## titanium-doped o-Hf0.5Zr0.5O2 (Pbcn), dopant content 6.25% of cation sites, -3% biaxial strain relative to the polar phase's (001) plane, lowest-energy orientation for this phase, one Hf15Zr15Ti2O64 SQS cell
r2SCAN+rVV10 results
remark: not checked against measurements
film energy relative to the polar orthorhombic phase (Pca2_1) film: -6.0 meV per formula unit

## c-In2O3, arsenic substitutional on indium (As_In), charge +2, on the In site with 6 O at 2.18 Å, atom: O with 1 As at 1.88 Å and 3 In at 2.25 to 2.35 Å, 1.9 Å from the defect
r2SCAN ΔSCF results
remark: such values missed their lab check
O 1s core-level shift relative to the perfect crystal: 1.25 eV
initial-state component of the oxygen 1s XPS chemical shift, referenced to the defect-free host: 1.27 eV
final-state relaxation contribution to the O 1s BE shift from the perfect-lattice value: -0.02 eV

## NH2 adsorbed on 4H-SiC(0001), with one H on each top Si atom, coverage 1.02 per nm², intact
r2SCAN+rVV10 results
remark: at best metastable, as a reacted form is lower in r2SCAN+rVV10
Bader net charge on the adsorbed molecule or its fragments: -0.02 e
vacuum level shift ΔE_vac due to adsorption: -0.11 eV
absolute value of the Hirshfeld magnetic moment on the adsorbate: 0.94 μ_B

## amorphous SiO2 with 4.1 OH per nm², O atom (in C7H8OSi; bonded to C and Si; accepting an H bond from O) of the adsorbed product of the step O-H* + O-SiPh(OMe)2* → (O)2SiPh(OMe)* + MeOH (earlier: SiPh(OMe)3 binds at O-H and loses OMe as MeOH), coverage 0.69 per nm²
PBEsol ΔSCF on r2SCAN+rVV10 geometries results
remark: its lab check passed, but had no case like this; one small patch, and a learned potential made the glass; the surface is metastable, as it has a lower form; the product may have lower forms
O 1s core-electron binding energy (CEBE) from the adsorbate-free substrate's vacuum level on a scale anchored to one measured line: 538.41 eV
O 1s binding energy shift relative to the substrate peak: 0.25 eV

## gas-phase dissociative ionization e⁻ + GaMe(OEt) → Ga(OEt) + CH3⁺ + 2 e⁻
PBE0-D3(BJ)//ωB97X-D3(BJ) results
remark: not checked against measurements
thermodynamic threshold energy at 0 K: 10.93 eV

## gas-phase release of a singly charged fluorine cation from ZrF(OH)⁺ to form Zr(OH)
ωB97M-V//ωB97X-D3(BJ) results
remark: not checked against measurements
dissociation energy at 0 K: 17.42 eV

## gas-phase dissociative electron attachment e⁻ + Sc(MeCp) → Sc + MeCp⁻
ωB97M-V//ωB97X-D3(BJ) results
remark: not checked against measurements
thermodynamic threshold energy at 0 K: 1.71 eV

## gas-phase dissociative ionization e⁻ + AlH(SMe) → AlH⁺ + SMe + 2 e⁻
CCSD(T)//ωB97X-D3(BJ) results
remark: not checked against measurements
thermodynamic threshold energy at 0 K: 10.65 eV

## low-density amorphous InGaZnO4 (5.24 g/cm³), 11 non-hydroxyl O atoms (those within 4 Å of the defect) at interstitial H (charge -1; as a hydroxyl; nearest metals Zn at 2.4 Å, Zn at 2.4 Å, Ga at 2.6 Å, In at 2.9 Å and In at 3.5 Å)
r2SCAN results
remark: not checked against measurements; a learned potential made the glass; it may ionize in a larger cell; metals trap two of the electrons, and in HSE06 such forms are almost never as stable as charge +1; without the cell's charged background, about 0.2 eV higher per unit of positive charge
mean O 1s ΔBE (initial state, same atoms, defective minus defect-free): -0.23 eV

## SiH3(NEt2) adsorbed on amorphous Al2O3 with 7.2 OH per nm², coverage 0.90 per nm², intact
RPBE-D3//r2SCAN+rVV10 results
remark: not checked against measurements; one small patch, and a learned potential made the glass; the surface is metastable, as it has a lower form
E_ads (negative for stable adsorption): -1.13 eV

## gaseous AlCl2(NCO)⁻, doublet, anion of: dichloro(isocyanato)aluminium
ωB97X-D3(BJ) results
Hirshfeld charge of the aluminum atom: 0.19 e
Hirshfeld charge on each Cl atom: -0.35 e
Hirshfeld charge on the isocyanato ligand: -0.48 e
Hirshfeld spin density on Al: 0.77
unpaired spin population on each chlorine from Hirshfeld analysis: 0.08
Hirshfeld spin population on the isocyanato ligand: 0.08

## electron-impact ion-pair formation from gas-phase PtCl(CO) giving Pt(CO)⁺ and Cl⁻
B2GP-PLYP-D3(BJ)//ωB97X-D3(BJ) results
remark: not checked against measurements
thermodynamic threshold energy at 0 K: 8.82 eV

## CH3CCH on Al/Co-terminated CoAl(110)
r2SCAN+rVV10//rev-vdW-DF2 results
remark: the same calculation in rev-vdW-DF2 missed its lab check; the slab's lower magnetic state isn't used
adsorption energy (negative values indicate binding): -3.32 eV
energy of formation from CH4(g) and H2(g): 1.99 eV

## dissociation of gaseous SiO(OH) into SiO and OH
r2SCAN-D4//ωB97X-D3(BJ) results
remark: not checked against measurements
bond dissociation energy (BDE) at 0 K: 2.85 eV

## the reaction Ru(hfac)(CO)* → Ru(CO)* + hfac* on Ru(0001), hfac: hexafluoroacetylacetonate
optB88-vdW//rev-vdW-DF2 results
remark: this method puts whole depositions too far uphill
reaction energy for separately adsorbed reactants and products: 0.16 eV

## hydroxylated (-111) face of monoclinic-phase HfO2 bearing 2.3 terminal and 2.3 bridging OH groups per square nanometer, C atom (bonded to H and 2 N; C-N 1.33 to 1.34 Å) of intact adsorbed 1,2,4-triazole, at a coverage of 0.76/nm²
PBEsol ΔSCF on r2SCAN+rVV10 geometries results
remark: not checked against measurements
core-level C 1s binding-energy shift (relative to C bonded to H and 2 N in gaseous triazole, 1.32 and 1.36 Å from its heavy neighbours): -0.58 eV

## aluminum nitride (AlN) [No. 186], ordered alloy with Y substituting for 1 of 2 Al atoms, WZ structure, P3m1 AlYN2 cell, charge state q = 0, Y substituted on whole (0001) planes, tension ∥ [0001], other σij = 0
r2SCAN results
length of the most stretched Y–N bond at 12.5% tensile strain: 2.568 Å
length of the most stretched Y–N bond at 15% tensile strain: 2.661 Å
length of the most stretched Y–N bond at 17.5% tensile strain: 2.791 Å
length of the most stretched Y–N bond at 20% tensile strain: 2.942 Å
length of the most stretched Y–N bond at 22.5% tensile strain: 3.144 Å

## amorphous oxide with a metal composition of In:Ga:Zn = 1:2:1, H atom (neighbours Ga at 1.57 Å (which has 4 O); nearest O at 2.29 and 2.64 Å) at an O vacancy holding one H (charge 0; as H on metal; the missing O was bonded to 1 In and 2 Ga; nearest metals In at 1.7 Å, Ga at 1.8 Å, In at 2.7 Å, Ga at 2.8 Å and Ga at 3.3 Å)
r2SCAN results
remark: a learned potential made the glass; it may ionize in a larger cell; this form is never the stable one in HSE06
integrated s spin density within the atom's PAW sphere: 0.005 electrons

## polar orthorhombic Hf0.5Zr0.5O2 (space group 29) with cation-site Zn at 3.12% and compensating O vacancies on 1.56% of the O sublattice, (001)-oriented film at 0% biaxial strain, single Zr16Hf15ZnO63 special quasirandom structure
r2SCAN+rVV10 results
mean qB(Zn): 1.37 e
mean qB(Hf): 2.73 e
mean qB(Zr): 2.69 e
mean qB(O): -1.35 e

## solid Zn2(C8H18NO)2(Et)2 (C8H18NO has SMILES CC(CN(C)C)C(C)(C)[O-]), molecular crystal, space group P21/c, 2 formula units per primitive cell
r2SCAN+rVV10//rev-vdW-DF2 results
remark: the same calculation in rev-vdW-DF2 missed its lab check on differences between like compounds; melting and decomposition are ignored
decimal logarithm of the saturated vapour pressure in Pa at 25 °C: -6.4
decimal logarithm of the saturated vapour pressure in Pa at 125 °C: -0.3
decimal logarithm of the saturated vapour pressure in Pa at 175 °C: 1.7
decimal logarithm of the saturated vapour pressure in Pa at 225 °C: 3.4
sublimation temperature at 1 Torr vapor pressure: 459 K

## bare Cu(111) surface, reaction RuCp2 → C10H9Ru* + H* (by C-H scission; RuCp2 = bis(cyclopentadienyl)ruthenium) at a full inhibitor layer of acetylacetone (enol) (bound by Hacac → C5H7O2* + ½ H2; 2.7 per nm²), 10 Pa gas pressure, 1.48 nm² cell
transition-state theory on optB88-vdW//r2SCAN+rVV10 results
remark: not checked against measurements; the inhibitors move aside, over an unknown barrier; with estimated vibrations
Arrhenius activation energy referenced to the adsorbed state at 250 °C: 1.53 eV
log10 of the forward rate constant from the adsorbed state (s⁻¹) at 250 °C: -2.0
log10 kr (reverse reaction, kr in s⁻¹) at 250 °C: 6.5
log10 of the reaction probability at 250 °C: -13.0

## superlattice of alternating (100) layers of anatase TiO2 and HfO2, 1 and 1 cation planes in turn, stress-free, space group P21/m, the ideal anatase cell's axes
r2SCAN+rVV10 results
remark: this method missed its lab check
soft phonon frequency for polarization along a: 155 cm-1
soft TO mode frequency for E ∥ b: 47 cm-1
frequency of the c-polarised soft phonon: 300 cm-1
soft-mode share of the a-axis lattice permittivity: 0.12
fraction of the b-axis ionic permittivity due to the soft mode: 0.26
soft-mode dielectric strength normalised to the sum over all polar phonons (E ∥ c): 0.11

## amorphous Si3N4 with 4.3 NH2/nm² and 4.3 NH/nm² vs amorphous SiO2 with 4.1 OH/nm², initial uptake of MoCl5 after the inhibitor acetylacetone (enol) (100 Pa; a layer with a one-molecule gap in each cell wherever it stays), gas-phase precursor at a pressure of 10 Pa
transition-state theory on optB88-vdW//r2SCAN+rVV10 (no better than guessing on published processes) results
remark: r2SCAN+rVV10 missed its lab check on sticking probabilities; first steps on ideal surfaces, not a film's selectivity; one patch of a glass that a learned potential made; the limits are for a further step that takes 1 s or no time; the slab has a lower form; this approach missed its lab check on selectivity; uptake on Si3N4 may be too high; uptake on SiO2 may be too low
lower limit of the base-10 logarithm of the rate of uptake on Si3N4 relative to that on SiO2 at 250 °C: -7.6
upper limit of log10 of the uptake rate on Si3N4 over that on SiO2 at 250 °C: 0.0

## gas-phase reaction WO(NH2)4 → WO(NH2)3 + NH2
r2SCAN-D4//PBE0-D3(BJ) results
remark: not checked against measurements
bond dissociation energy at 298 K (as an enthalpy): 288.5 kJ mol⁻¹